## cyclic C(CH₃)(SiCl₃)CHCHCHCH adsorbed on the Si-terminated HfSi(210) surface (lattice parameters b < c < a)
rev-vdW-DF2 results
d(C_ads–Si_surf), shortest: 1.97 Å
d(C_ads–Hf_surf), shortest: 2.48 Å
d(H_ads–Hf_surf), shortest: 2.34 Å
longest C–C bond in the adsorbed species: 1.56 Å
intra-adsorbate C–Si bond length: 1.91 Å
d_max(Si-Cl) within the adsorbate: 2.06 Å

## H-terminated Ge(100)-(2×1) (one H per dimer atom), band of the bend of GeH bonded to three Ge (2 modes per cell) at the reacting site before the step Ge-H* + Hf(NEtMe)4 → Ge-NEtMe* + HfH(NEtMe)3, cell covering 1.3 square nanometres
r2SCAN+rVV10 results
harmonic frequency ω of the band's lowest-frequency mode: 552 cm^-1
position of the band's highest-lying mode in the harmonic approximation: 557 cm^-1

## Cl-modified α-Al₂O₃(0001) (O → 2 Cl, 2.9 nm⁻², from the bare surface), recoil ejection of Cl from the surface, 7.816 eV Cl recoil perpendicular to and away from the surface, site 0.24 Å below the outermost atom, 2 Cl–Al surface bonds, cell area 1.37 nm², 0 K, one run
r2SCAN molecular dynamics results
remark: the fragment may still share charge with the slab where its flight was stopped
local moment μ_Cl (within atomic spheres, t = 82.37 fs): 0.17 μB

## the gas-phase protolysis PtCl2(CO)2 + CH3CH2OH → Pt(CH3CH2O)Cl(CO)2 + HCl
ωB97X-D3(BJ) results
length of the new platinum–oxygen bond in the first reaction product: 1.96 Å
Mayer bond order (MBO) of the newly formed Pt–O bond in the first product: 0.74
Hirshfeld atomic charge of platinum in product 1: 0.37 e
length of the newly formed H–Cl bond in the second product: 1.28 Å
H-Cl Mayer BO (bond formed, product 2): 0.99

## clean (110) surface of molybdenum, band of the antisymmetric W-F stretch of F bonded to Mo and W (the lower in wavenumber of 2 such; one mode per cell) at the reacting site before the step WF4* → WF3* + F* (earlier: WF6 dissociates at its bond to F, then the fragment gives F to the face), cell covering 1.1 square nanometres
PBEsol results
remark: such values missed their lab check in r2SCAN+rVV10
harmonic vibrational frequency: 489 cm^-1

## cubic cobalt aluminide (CoAl) (Pm3̄m), compression ∥ [100], all other σij = 0
r²SCAN results
remark: run without spin, though a magnetic state lies lower at the highest stress; past the first instability in r2SCAN
transverse strain perpendicular to the loading direction and to [010] at 20% compressive strain: 7.1 %
transverse strain perpendicular to the loading direction and to [010] at 22% compressive strain: 9.2 %
transverse strain perpendicular to the loading direction and to [010] at 24% compressive strain: 11.0 %
transverse strain perpendicular to the loading direction and to [010] at 26% compressive strain: 12.6 %
transverse strain perpendicular to the loading direction and to [010] at 28% compressive strain: 14.7 %
transverse strain perpendicular to the loading direction and to [010] at 30% compressive strain: 16.3 %

## shorted parallel-plate capacitor made of (0001)-oriented WZ Al₀.₇₅Y₀.₂₅N and (111)-oriented, zirconium-terminated ZrN electrodes, 8 cation planes in the film, cation-ordered with zigzag chains of the minority species, lattice mismatch taken up by straining the rock-salt ZrN, sharp-interface monodomain model
PBEsol on r2SCAN+rVV10 geometries results
remark: the same calculation in HSE06 missed its lab check; carriers spilled into the film in r2SCAN+rVV10, so barriers and fields reflect a pinned band edge, not the interface
electron barrier Φe at the interface with negative bound polarization charge: -0.55 eV
electron Schottky barrier height with polarization pointing toward the interface: 0.99 eV
φBp at the interface where P points from the electrode into the film: 3.27 eV
hole injection barrier at the electrode to which the polarization points: 1.72 eV

## Al_Hf at the 180° domain wall on (010) in polar orthorhombic Hf₀.₅Zr₀.₅O₂ (space group Pca2_1), tetragonal pattern kept, polar layers in register, cations ordered in planes alternating along c, -1% biaxial strain across the polar axis, charge -1, defect at (0, 0, 0) of the non-polar parent cell, one defect per 53 Å² of wall
LDA on r2SCAN+rVV10 geometries results
remark: not checked against measurements; uncorrected for its images' field, which can attract the wall
abs(ΔE) between the two domains: 0.001 eV

## hydroxylated wurtzite ZnO(0001), with 5.6 bridging OH per nm², reaction O-H* + O-ZnCl* → (O)2Zn* + HCl (later ligand exchange; following O-H* + ZnCl2 → O-ZnCl* + HCl; the grafted Zn is bonded to one O and one OH of the surface), 1.08 nm² cell
HSE06-D3(BJ)//r2SCAN+rVV10 results
remark: the polar slab has an unscreened field
calculated E_gap (thin slab, incl. surface states, before reaction): 2.86 eV
E_HOMO (slab, vs. vacuum, before reaction): -5.91 eV
slab ε_LUMO referenced to the vacuum level (before reaction): -3.06 eV
calculated post-reaction bandgap of the thin slab with surface states included and any volatile product desorbed: 2.63 eV
slab HOMO energy vs. vacuum after reaction (any gas-phase product removed): -5.89 eV
vacuum-referenced LUMO level of the slab after the step and desorption of any gaseous product: -3.26 eV

## the reaction Ir(C2H4)2(acac)* + H* → Ir(C2H4)2* + Hacac* on Ir(100), Hacac: acetylacetone (enol), acac: acetylacetonate
rev-vdW-DF2 results
remark: this method puts whole depositions too far uphill; a bond is so stretched that an adsorbate may be little more than its pieces
reaction energy at infinite separation of the adsorbed species: -1.05 eV

## HZO (HfZrO₄) (Pc), La substituting for Zr adjacent to an O vacancy defect, polar orthorhombic phase, Hf and Zr in alternate (001) planes, charge -3, on the O site with 2 Zr at 2.04 to 2.16 Å and 1 Hf at 2.13 Å, atom: O with 2 Hf at 2.09 to 2.21 Å, 1 Zr at 2.16 Å and 1 La at 2.53 Å, 2.5 Å from the defect
r2SCAN ΔSCF results
remark: such values missed their lab check
oxygen 1s core-electron binding energy minus its value at the same site in the defect-free lattice: -0.75 eV
O 1s core-level shift with respect to the site-averaged pristine bulk value: -0.53 eV
initial-state component of the oxygen 1s XPS chemical shift, referenced to the same crystallographic site in the defect-free host: -0.72 eV
final-state contribution to the O 1s core-level shift relative to the same site in the perfect crystal: -0.03 eV

## La on Al's site near the interface of amorphous Al2O3 on amorphous InGa3Zn2O8, 0.4 Å into the amorphous InGa3Zn2O8 from interface 1, at a site bonded to 5 O
HSE06 results
remark: one site in one model; this method missed its lab check
a_iso (17O, atom with the most spin, q = +1): -82.6 MHz

## transition state of the gas-phase protolysis Hf(N(CH3)2)3Cp + HCOOH → Hf(N(CH3)2)3(HCOO) + CpH, S = 0 pathway
ωB97X-D3(BJ) results
length of the breaking Hf–C bond: 2.61 Å
breaking-bond Hf-C MBO: 0.73
length of the breaking H–O bond: 1.27 Å
breaking-bond H-O MBO: 0.42
length of the forming Hf–O bond: 2.18 Å
Mayer bond index for the forming Hf-O bond: 0.42

## Al₂O₃-on-GaN heterostructure with (0001) substrate orientation, Ga atom (bonded to 4 N at 1.92 to 2.02 Å; 2.4 Å from the defect's centre; 3.5 Å into the GaN from the interface at the Ga face (0001) of GaN) at interstitial H (charge +1; 1.3 Å into the GaN from the interface at the Ga face (0001) of GaN) in a stack
r2SCAN ΔSCF on HSE06 geometries results
remark: atoms' shifts narrowly missed their lab check; one small model of the interface; the glass has partly ordered
change in the same atom's Ga 2p binding energy on introducing the defect: 0.38 eV

## Ru(C6H6)(chd) adsorbed on Ru(10-15) precovered with 11.8 H per nm², 1.69 nm² cell, chd: 1,3-cyclohexadiene
RPBE//rev-vdW-DF2 results
remark: the same calculation in rev-vdW-DF2 missed its lab check on clean surfaces; an adsorbate's ring lies on the surface, and has nearly left its metal
adsorbate binding energy (negative = attractive): 0.30 eV

## surface step MoO(OH)Br₂* + H* ⟶ MoOBr₂* + H₂O* on Mo₅Si₃(110) terminated by Si
RPBE//rev-vdW-DF2 results
remark: only an estimate, as no saddle converged
activation energy relative to the separately adsorbed reactants: 1.75 eV